{"formula": "clean Ru(0001) surface", "case": "reaction Ru(EtCp)2 → C14H17Ru* + H* (by C-H scission; Ru(EtCp)2 = bis(ethylcyclopentadienyl)ruthenium) at a full inhibitor layer of pentanenitrile (bound by BuCN → C5H8N* + ½ H2; 2.5 per nm²), less one molecule per cell,, slab cell with a surface area of 1.57 nm²", "xc": "r²SCAN+rVV10", "q_Bader of the reacting Ru atom at the transition state [e]": 0.11, "q_Bader of the reacting C atom at the transition state [e]": -0.33, "q_Bader of the reacting H atom at the transition state [e]": -0.03}